{"compound": "AlSiAs3", "space_group": "Pnma", "method": "DFT (r2SCAN)", "E(VB) − E(VB−1) [eV]": 0.00}
{"compound": "rhombohedral SrAu₆Al", "space_group": "No. 166", "method": "DFT (r2SCAN)", "shear modulus G [GPa]": 13.2, "modulus of elasticity in tension [GPa]": 37.7, "Poisson ratio": 0.43, "density ρ [g/cm^3]": 12.3, "bulk modulus [GPa]": 91.0, "universal anisotropy index (5G_V/G_R + K_V/K_R − 6)": 14}
{"compound": "monoclinic SrRh₂Sb₂", "space_group": "No. 12", "method": "DFT (r2SCAN)", "imaginary part of the dielectric constant due to interband transitions at 3 eV": 8.1, "imaginary part of the dielectric constant due to interband transitions at 5 eV": 6.7}
{"compound": "MgZn2-type ZrRu₂", "method": "DFT (r2SCAN)", "C_abs/V of a small sphere in water (400–700 nm) [μm²/μm³]": 8.9, "C_abs/V of a small sphere in water (700–1350 nm) [μm²/μm³]": 2.6}
{"compound": "Ag2Cr2SiS6", "space_group": "C2/m", "method": "hybrid DFT (HSE06)", "computed band-gap energy [eV]": 2.48}
{"compound": "monoclinic Sr₃Au₈In₃", "space_group": "No. 12", "method": "DFT (r2SCAN)", "cell volume per atom [A^3/atom]": 23.7}
{"compound": "La3Ag2In4", "space_group": "C2/m", "method": "DFT (r2SCAN)", "ΔE_f [eV/atom]": -0.60}
{"compound": "hexagonal HgVSe₂", "space_group": "No. 194", "method": "r²SCAN+rVV10", "total DOS at the Fermi energy calculated with SOC [per eV per atom]": 0.24}
{"compound": "C8H5CuN2O2", "space_group": "P21/c", "method": "r²SCAN+rVV10", "K_0 [GPa]": 21}
{"compound": "Y3Mg2Sb3O14", "space_group": "R-3m", "method": "DFT (r2SCAN)", "electron effective mass m* [m₀]": 0.43}
{"compound": "cubic NbIrCuIn", "space_group": "No. 216", "method": "hybrid DFT (HSE06)", "computed band-gap energy [eV]": 0.74}
{"compound": "tetragonal Rb₂TaSBr₅", "space_group": "No. 107", "method": "r²SCAN+rVV10", "ΔE_f [eV/atom]": -1.52}
{"compound": "trigonal Rb₃AgCd₂F₉", "space_group": "No. 164", "method": "DFT (r2SCAN)", "cell volume per atom [A^3/atom]": 17.1}
{"compound": "tetragonal Ga₂SbP", "space_group": "No. 115", "method": "r²SCAN+rVV10", "basal-plane hole effective mass [m₀]": 0.23, "hole effective mass along the c axis [m₀]": 0.36}
{"compound": "orthorhombic WMoNi₄", "space_group": "No. 47", "method": "DFT (r2SCAN)", "C_abs/V of a small sphere in water (400–700 nm) [μm²/μm³]": 8.2, "C_abs/V of a small sphere in water (700–1350 nm) [μm²/μm³]": 3.3}
{"compound": "BiSb3", "space_group": "Pmm2", "method": "r²SCAN+rVV10", "C_abs/V of a small sphere in water (400–700 nm) [μm²/μm³]": 6.4, "C_abs/V of a small sphere in water (700–1350 nm) [μm²/μm³]": 1.6}